Computed values

With r2SCAN+rVV10, we obtain for C2H14B2N2 [P21/c] a shear modulus of elasticity of 5.0 GPa, an elastic modulus (E) of 12.9 GPa, a Poisson coefficient of 0.29, a ρ_calc of 0.93 g/cm3, a bulk modulus of elasticity of 9.8 GPa and a universal anisotropy factor A_U of 1.1. Calculations on sodium strontium lanthanum fluoride (Na2SrLaF8) [I-4m2] with r2SCAN yield a F atomic magnetic moment μ(F) of 0.13 μB.